According to PBEsol ΔSCF on r²SCAN+rVV10 geometries, a C atom (in C12H29N3Ta; bonded to 3 H and C; one of 7 alike) of the adsorbed product of the step O-H* + Ta(NtBu)(NEt2)3 → O-Ta(NtBu)(NEt2)2* + HNEt2 on am-HfO2 with a surface OH concentration of 6.7 per nm² (0.84 nm⁻² coverage) (remark: not checked against measurements; one small patch, and a learned potential made the glass; the product may have lower forms) has a core-level C 1s binding-energy shift (relative to C bonded to 3 H and C in gaseous Ta(NtBu)(NEt2)3, C-C 1.53 Å) of -0.73 eV.
At the PBEsol ΔSCF on r²SCAN+rVV10 geometries level, a C atom (in C2H6In; bonded to 3 H and In; C-In 2.13 Å) of reacted InMe3 (split into C2H6In (on F and O) and CH3 (on Zn)) on fluorinated wurtzite ZnO(10-10), with 11.9 F per nm² (coverage 0.75 per nm²) (remark: not checked against measurements; the surface is metastable, as it has a lower form; other products may be lower) shows a C 1s CLS (ref.: C bonded to 3 H and In in InMe3 gas) of 0.45 eV.
According to PBEsol ΔSCF on r²SCAN+rVV10 geometries, a C atom (bonded to 2 H, C and Ga; one of 3 alike) of intact adsorbed GaEt3 on Si(100)-(2×1), with one NH2 and one H on each dimer, and every NH2 on the same side of the row (coverage 0.85 per nm²) (remark: not checked against measurements) has a C 1s XPS binding-energy shift relative to C bonded to 2 H, C and Ga in gas-phase TEG of -2.08 eV.
According to PBEsol ΔSCF on r²SCAN+rVV10 geometries, a C atom (bonded to 3 H and C; 2.9 Å above the adsorbate-free surface's top heavy atom; one of 2 alike) of intact adsorbed SiH2(NEt2)2 on O-precovered Ru(0001) (0.25 ML, hcp sites, 2×2) (0.57 nm⁻² coverage) (remark: not checked against measurements; partly dissociated, with a bond stretched by over 18%; at best metastable, as a reacted form is lower; a bond of the surface opens) has a core-level C 1s binding-energy shift (relative to C bonded to 3 H and C in gaseous SiH2(NEt2)2, after adding the adsorbate-free surface's work function) of 0.08 eV.
At the PBEsol ΔSCF on r²SCAN+rVV10 geometries level, a C atom (bonded to 3 H and Si, and to Si of the surface) of intact adsorbed SiMe4 on clean (0001) surface of β-Si3N4 (0.67 nm⁻² coverage) (remark: not checked against measurements; the surface is metastable, as it has a lower form; at best metastable, as a reacted form is lower) shows a core-level C 1s binding-energy shift (relative to C bonded to 3 H and Si in gaseous SiMe4) of 0.60 eV.
At the HSE06 ΔSCF on r²SCAN+rVV10 geometries level, a C atom (bonded to H and 2 C; one of 5 alike) of intact adsorbed aniline on bare β-Ga2O3(010) (coverage 0.73 per nm²) (remark: not checked against measurements; the surface is metastable, as it has a lower form) shows a C 1s XPS binding-energy shift w.r.t. C bonded to H and 2 C in gas-phase benzenamine, averaged over 5 such atoms of 1.11 eV.
At the RPBE ΔSCF on r²SCAN+rVV10 geometries level, a C atom (bonded to H and 2 C; one of 3 alike) of intact adsorbed pyridine on clean Cu(111) surface (1.14 nm⁻² coverage) (remark: not checked against measurements; a charge-transfer final state, so the main line may lie higher) shows a core-level C 1s binding-energy shift (relative to C bonded to H and 2 C in gaseous pyridine, a mean over 3 such atoms, after adding the adsorbate-free surface's work function) of -1.14 eV.
According to RPBE ΔSCF on r²SCAN+rVV10 geometries, a C atom (bonded to H and 2 C, and to Mo of the surface; C-C 1.48 to 1.50 Å, C-surface Mo 2.15 Å) of intact adsorbed Mo(C6H6)2 on clean Mo(110) surface (0.89 nm⁻² coverage) (remark: not checked against measurements; partly dissociated, with a bond stretched by over 18%) has a core-level C 1s binding-energy shift (relative to C bonded to H, 2 C and Mo in gaseous Mo(C6H6)2, after adding the adsorbate-free surface's work function) of -1.85 eV.
According to r²SCAN ΔSCF on r²SCAN+rVV10 geometries, a C atom (in a molecule with no bond to the surface; bonded to 3 H and C; one of 6 alike) of intact adsorbed Mo(NtBu)2(NMe2)2 on α-cristobalite SiO2(101) with 4.9 single silanols per nm² (coverage 0.61 per nm²) (remark: not checked against measurements) has a core-level C 1s binding-energy shift (relative to C bonded to 3 H and C in gaseous Mo(NtBu)2(NMe2)2) of 0.59 eV, an initial-state part of the C 1s shift (relative to C bonded to 3 H and C in gaseous Mo(NtBu)2(NMe2)2) of 1.04 eV and a final-state (screening) part of the C 1s shift (relative to C bonded to 3 H and C in gaseous Mo(NtBu)2(NMe2)2) of -0.45 eV.
According to r²SCAN ΔSCF, C on Si's site next to P on Si's site in 4H-SiC (space group P63mc) (4H polytype, charge -1, on the Si site with 4 C at 1.88 to 1.89 Å, atom: C with 3 C at 1.60 to 1.61 Å, part of the defect) (remark: such values missed their lab check) has a C 1s BE shift referenced to the mean over C sites in the pristine host of 0.73 eV, an initial-state contribution to the C 1s core-level shift relative to the average over C sites in the perfect crystal of 1.32 eV and a screening contribution to the C 1s binding-energy shift vs. the carbon site average in the pristine crystal of -0.59 eV.
At the PBEsol ΔSCF on r²SCAN+rVV10 geometries level, a C atom (bonded to N and 3 C) of intact adsorbed tBuNH2 on clean NiSi(010) (Pnma setting, b the shortest axis) (0.89 nm⁻² coverage) (remark: not checked against measurements; the thin slab distorts; the surface is metastable, as it has a lower form; the hole is probably overscreened in this small cell) shows a core-level C 1s binding-energy shift (relative to C bonded to N and 3 C in gaseous tBuNH2, after adding the adsorbate-free surface's work function) of 0.16 eV.
At the r²SCAN ΔSCF on r²SCAN+rVV10 geometries level, a C atom (bonded to H and 2 C, and to Ru of the surface; one of 5 alike) of intact adsorbed NiCp2 on clean RuAl(110) (1.00 nm⁻² coverage) (remark: not checked against measurements; partly dissociated, with a bond stretched by over 18%) shows a work-function-corrected C 1s binding energy shift vs. C with 4 bonded H neighbours in CH4 vapour (Φ of the adsorbate-free surface added) of -2.13 eV, a C 1s binding-energy shift excluding final-state relaxation, with the pre-adsorption surface work function added (reference: C bonded to 4 H in gas-phase CH4) of 2.00 eV and a final-state (FS) term of the C 1s CLS (ref. C bound to 4 H in CH4 gas, adsorbate-free surface WF added) of -4.13 eV.
At the PBEsol ΔSCF on r²SCAN+rVV10 geometries level, a C atom (bonded to N and 3 C) of intact adsorbed tBuNH2 on O-covered Ir(111) (0.25 ML, fcc sites, 2×2) (0.98 nm⁻² coverage) (remark: not checked against measurements) shows a core-level C 1s binding-energy shift (relative to C bonded to N and 3 C in gaseous tBuNH2, after adding the adsorbate-free surface's work function) of 0.03 eV.
According to r²SCAN ΔSCF on r²SCAN+rVV10 geometries, a C atom (in C5H16NSi, which has no bond to the surface; bonded to 3 H and N; one of 2 alike) of reacted SiMe3(NMe2) (turned into C5H16NSi (with H from the slab, with no bond to the surface)) on GaAs(100)-(2×2), ending in As dimers with one H each (0.78 nm⁻² coverage) (remark: not checked against measurements; other products may be lower) has a ΔBE(C 1s) vs. C bonded to 3 H and 1 N in Me3SiNMe2(g) of 0.60 eV, an initial-state C 1s binding-energy shift vs. C bound to 3 H and N in gas-phase (dimethylamino)trimethylsilane (DMATMS) of 2.19 eV and a final-state component of the C 1s CLS vs C bonded to 3 H and N in Me3SiNMe2(g) of -1.59 eV.
At the r²SCAN ΔSCF on r²SCAN+rVV10 geometries level, a C atom (in C6H16HfN2; bonded to 3 H and N; one of 2 alike) of the adsorbed product of the step O-H* + O-Hf(NEtMe)3* → (O)2Hf(NEtMe)2* + HNEtMe (earlier: Hf(NEtMe)4 binds at O-H and loses NEtMe as HNEtMe) on am-InGaZnO4 with a surface OH concentration of 6.9 per nm² (0.86 nm⁻² coverage) (remark: not checked against measurements; one small patch, and a learned potential made the glass; the surface is metastable, as it has a lower form; the product may have lower forms) shows a C 1s core-level shift (CLS) vs. C bonded to 3 H and N in gas-phase TEMAH, averaged over 4 such atoms of 0.04 eV, an initial-state effect on the C 1s CLBE shift, referenced to C bonded to 3 H and N in Hf(NEtMe)4 vapor, mean over 4 such atoms of 0.59 eV and a final-state part of the C 1s binding-energy shift vs. the mean of 4 C atoms bonded to 3 H and N in gas-phase Hf(NEtMe)4 of -0.55 eV.
According to r²SCAN ΔSCF on r²SCAN+rVV10 geometries, a C atom (bonded to 3 H and C) of intact adsorbed Si(nPr)(OMe)3 on TiO2(001) (anatase, hydroxylated, terminal OH at 4.7 nm⁻²) (0.78 nm⁻² coverage) (remark: not checked against measurements; the real surface's full reconstruction is left out) has a core-level C 1s binding-energy shift (relative to C bonded to 3 H and C in gaseous Si(nPr)(OMe)3) of -0.24 eV, an initial-state part of the C 1s shift (relative to C bonded to 3 H and C in gaseous Si(nPr)(OMe)3) of 0.66 eV and a final-state (screening) part of the C 1s shift (relative to C bonded to 3 H and C in gaseous Si(nPr)(OMe)3) of -0.90 eV.
At the PBEsol ΔSCF on r²SCAN+rVV10 geometries level, a C atom (bonded to H and 2 C; one of 3 alike) of intact adsorbed HfCp(NMe2)3 on hydroxylated monoclinic ZrO2(-111), with 4.5 bridging OH per nm² (coverage 0.75 per nm²) (remark: not checked against measurements; partly dissociated, with a bond stretched by over 18%; at best metastable, as a reacted form is lower; a bond of the surface opens) shows a C 1s binding energy shift relative to C bonded to H, 2 C and Hf in gas-phase HfCp(NMe2)3 of -1.62 eV.
At the HSE06 ΔSCF level, a C atom (bonded to 4 Si at 1.86 to 1.89 Å; 2.2 Å from the defect's centre; 6.8 Å into the 4H-SiC from the interface) at interstitial H (charge -1; 6.8 Å into the 4H-SiC from the interface) in a stack of (11-20) 4H-SiC with a nitrided SiO2 dielectric (remark: atoms' shifts narrowly missed their lab check; one small model of the interface) shows a C 1s CLS vs. the mean BE inside defect-free 4H-SiC of -0.72 eV.
According to r²SCAN ΔSCF on r²SCAN+rVV10 geometries, a C atom (in C2H5Al; bonded to 2 H and Al, and to 2 Ta of the surface) of reacted AlMe2Cl (split into C2H5Al (on Ta), H (on Ta) and Cl (on Ta)) on clean Ta(110) surface (0.81 nm⁻² coverage) (remark: not checked against measurements; other products may be lower) has a ΔBE(C 1s) vs. C bonded to 3 H and Al in AlMe2Cl(g) (adsorbate-free surface work function added) of -1.87 eV, an initial-state part of the C 1s shift (relative to C bonded to 3 H and Al in gaseous AlMe2Cl, after adding the adsorbate-free surface's work function) of 1.91 eV and a final-state (screening) part of the C 1s shift (relative to C bonded to 3 H and Al in gaseous AlMe2Cl, after adding the adsorbate-free surface's work function) of -3.78 eV.
At the r²SCAN ΔSCF on r²SCAN+rVV10 geometries level, a C atom (in C2H6Ga; bonded to 3 H and Ga; one of 2 alike) of reacted GaMe3 (split into C2H6Ga (on O) and CH3 (on Al)) on bare amorphous Al2O3 substrate (0.90 nm⁻² coverage) (remark: not checked against measurements; one small patch, and a learned potential made the glass; other products may be lower) shows a C 1s binding energy shift with respect to C bound to 3 H and one Ga in gaseous trimethylgallium of -0.37 eV, an initial-state contribution to the C 1s core-level shift relative to C bonded to 3 H and Ga in gaseous GaMe3 of 0.58 eV and a final-state (screening) contribution to the C 1s core-level shift relative to C bonded to 3 H and Ga in gaseous GaMe3 of -0.95 eV.